Sr₂Ca₄TeSe₂S₃ (C2) by r2SCAN (remark: doubtful) -> conduction-band effective mass 0.41 m_e